First-principles data

PBE gives a sheet of GaS (+0.5% uniaxial strain in its plane, at right angles to a shortest lattice vector) a mean nearest-neighbour (NN) spacing of 2.372 Å, a geometric thickness (center to center of the outermost atoms) of 4.664 Å, a shortest bond length from Ga to its first coordination sphere of 2.372 Å, a distance from gallium to the furthest atom in its first coordination sphere of 2.479 Å and an in-plane lateral strain of -0.129 %.
PET-MAD-S 1.6 (machine-learned potential) predicts that intermetallic CoNi4Cu5 [P-6m2, hexagonal] (-2.25% biaxial strain in the (0001) plane) has an average volume per atom of 10.5 A^3/atom.
PBEsol gives GeSi4C5 [R3m, rhombohedral] a calculated band gap of 1.10 eV.
AM05 predicts that the hafnium tin oxide HfSnO4 [P-4m2, tetragonal] has an average volume per atom of 11.3 A^3/atom.